DFT results

Ca3Au4Ga4 (Immm) | DFT (r2SCAN) | reflectance (450 nm): 50 % | reflectance (550 nm): 56 % | reflectance (633 nm): 60 % | reflectance (650 nm): 61 %
MoMn2PtN (P4/mmm) | DFT (r2SCAN) | mean Bader charge (Mo): 1.09 e | mean Bader charge (Mn): 0.99 e | mean Bader charge (Pt): -1.42 e | mean Bader charge (N): -1.64 e
Ba3LaNb3O12 (R3m) | r2SCAN shifted to the HSE06 gap | refractive index at long wavelengths: 2.18 | electronic permittivity: 4.77 | refractive index at 589 nm: 2.25 | birefringence at long wavelengths: 0.066 | birefringence at 589 nm: 0.071 | Abbe number: 26 [measured: Ba3LaNb3O12 (phase not stated): refractive index = 2.104 (at 589 nm, least principal value)]
BaMnCoP2 (I-4m2) | DFT (r2SCAN) | log moment slope with log volume: 1.41 | hydrostatic bulk modulus: 62.4 GPa
Y3Cu3Ga8 (Immm) | DFT (r2SCAN) | plasma frequency: 2.96 eV | rms Fermi velocity: 4.40 ×10⁵ m/s | resistivity times mean free path: 29.1 ×10⁻¹⁶ Ω m² | lowest plasma frequency: 2.75 eV | highest plasma frequency: 3.22 eV | resistivity times mean free path along best axis: 26.4 ×10⁻¹⁶ Ω m²
Mn2ZnN (Cmcm) | DFT (r2SCAN) | states at the Fermi level: 0.30 per eV per atom
Na2MnI2Cl2 (C2/m) | r2SCAN+U+rVV10 | electrons per atom (filled shells, Mn 3d): 5.2 | band centre from the valence band top (filled shells, Mn 3d): -3.37 eV | electrons per atom (filled shells, I 5p): 5.6 | band centre from the valence band top (filled shells, I 5p): -1.28 eV | electrons per atom (filled shells, Cl 3p): 5.7 | band centre from the valence band top (filled shells, Cl 3p): -2.41 eV
CaZrGeO5 (P-1) | DFT (r2SCAN) | bulk modulus: 111 GPa
Sc4Ir3Zn (R-3m) | DFT (r2SCAN) | width of hyperbolic range: 0.00 eV | mean interband ε2 from 800 to 2500 nm: 43
ScNiZn (Pnma) | DFT (r2SCAN) | interband ε2 (3 eV): 12 | interband ε2 (5 eV): 5.9
RbInP2Se7 (C2) | r2SCAN+rVV10 shifted to the HSE06 gap | refractive index at long wavelengths: 2.47 | electronic permittivity: 6.10 | refractive index at 589 nm: 2.75 | birefringence at long wavelengths: 0.105 | birefringence at 589 nm: 0.245 | onset of direct absorption at 1 per μm: 2.26 eV
BaPd2Au (R-3m) | DFT (r2SCAN) | plasma frequency: 2.61 eV | rms Fermi velocity: 4.59 ×10⁵ m/s | resistivity times mean free path: 35.0 ×10⁻¹⁶ Ω m² | lowest plasma frequency: 2.42 eV | highest plasma frequency: 2.96 eV | resistivity times mean free path along best axis: 28.7 ×10⁻¹⁶ Ω m²
NbPd2Pt5 (I4/mmm) | DFT (r2SCAN) | calculated band gap: 0.00 eV
NaTl2TiI6 (P1) | r2SCAN+U+rVV10 | Curie Weiss temperature: 0.88 K
Nb3Cu3C (Fd-3m) | DFT (r2SCAN) | plasma frequency: 3.27 eV | rms Fermi velocity: 3.48 ×10⁵ m/s | resistivity times mean free path: 16.3 ×10⁻¹⁶ Ω m²
LaPd4Al6 (P-6m2) | DFT (r2SCAN) | mean Bader basin volume (La): 21.7 Å³ | mean Bader basin volume (Pd): 27.9 Å³ | mean Bader basin volume (Al): 9.1 Å³